First-principles data

With PET-MAD-S 1.6 (machine-learned potential), we obtain for AgBSe2 in Cc, monoclinic a lowest Γ-point phonon frequency excluding acoustic modes (imaginary reported as negative) of 28.79 cm⁻¹.
With PET-OMAD-S (machine-learned potential), we obtain for TiCuAl6 in Fm-3m, cubic a lowest Γ-point phonon frequency excluding acoustic modes (imaginary reported as negative) of 32.03 cm⁻¹.
Calculations on Fr2AgAsCl6 in Fm-3m, cubic (ε_biax = +2.4% in the (001) plane, all other strains zero) with PBEsol yield a lowest Γ-point phonon frequency excluding acoustic modes (imaginary reported as negative) of 35.64 cm⁻¹, an average high-frequency dielectric constant of 5.091, an orientationally averaged refractive index in the long-wavelength limit of 2.256 and a refractive index difference n_e − n_o of 0.063.
With HSE06, we obtain for AgY2AsTe2 in I-4m2, tetragonal (at the lattice parameters of AgIn2AsTe2) a lowest Γ-point phonon frequency excluding acoustic modes (imaginary reported as negative) of -29.54 cm⁻¹.
Calculations on CaGa2S2Se2 in Cccm, orthorhombic (at the lattice parameters of SrGa2S2Se2) with PBEsol yield a lowest Γ-point phonon frequency excluding acoustic modes (imaginary reported as negative) of 44.59 cm⁻¹.
With r²SCAN, we obtain for Sr2ZrPbO6 in Pm, monoclinic a lowest Γ-point phonon frequency excluding acoustic modes (imaginary reported as negative) of 52.81 cm⁻¹.
Calculations on W3Ta in Pmm2, orthorhombic with EAM (force field) yield a lowest Γ-point phonon frequency excluding acoustic modes (imaginary reported as negative) of 98.72 cm⁻¹.
With HSE06, we obtain for MgScTiCSn in Pmmm, orthorhombic (uniaxial strain ∥ [010]: +2.25%, transverse dimensions constant) a lowest Γ-point phonon frequency excluding acoustic modes (imaginary reported as negative) of 119.9 cm⁻¹.
With MACE-MPA-0 (machine-learned potential), we obtain for Ba2PdO4 in Cmmm, orthorhombic a lowest Γ-point phonon frequency excluding acoustic modes (imaginary reported as negative) of 64.18 cm⁻¹.
With PBEsol, we obtain for LaSc3N4 in P4/mmm, tetragonal a lowest Γ-point phonon frequency excluding acoustic modes (imaginary reported as negative) of -487.9 cm⁻¹.
Calculations on AuAsSe in Cm, monoclinic (at the lattice parameters of AuAsTe) with HSE06+D3(BJ) yield a lowest Γ-point phonon frequency excluding acoustic modes (imaginary reported as negative) of 62.69 cm⁻¹.
Calculations on BaTa2As2O11 in R-3m, rhombohedral ((11-20)-plane biaxial strain: +1.2%) with r²SCAN yield a lowest Γ-point phonon frequency excluding acoustic modes (imaginary reported as negative) of -71.62 cm⁻¹, an average high-frequency dielectric constant of 3.569 and an orientationally averaged refractive index in the long-wavelength limit of 1.889.